With DFT (PBEsol), we obtain for VMnFe₄ (F-43m) (remark: doubtful) an energy of formation of 0.01 eV per atom. Calculations on Ti₅Ir₇ (P-3m1) with SevenNet-l3i5 (machine-learned potential) yield an energy of formation of -0.58 eV per atom. With PET-OMat-S (machine-learned potential), we obtain for Ta₂CoMo₆ (C2/m) an energy of formation of 0.02 eV per atom. With DFT (r2SCAN), we obtain for V₂WMn₂ (R-3m) (remark: doubtful: a missing or small moment may come from starting with too little spin, or none) an energy of formation of 0.09 eV per atom. With hybrid DFT (HSE06), we obtain for Ag₃Zn₈ (C2/m) an energy of formation of -0.02 eV per atom. Calculations on Ni9PdSn2 (P4/mmm) with DFT (r2SCAN) (remark: doubtful: it includes the strain energy of another functional's geometry) yield an energy of formation of -0.05 eV per atom. With vdW-DF, we obtain for Hf4Pd2AgAu5 (I4mm) (I4mm order with 40% unlike pairs) (remark: doubtful: it includes the strain energy of another functional's geometry) an energy of formation of -0.54 eV per atom. With DFT (r2SCAN), we obtain for K₆Na₆BiAs₃ (Cm) an energy of formation of -0.51 eV per atom.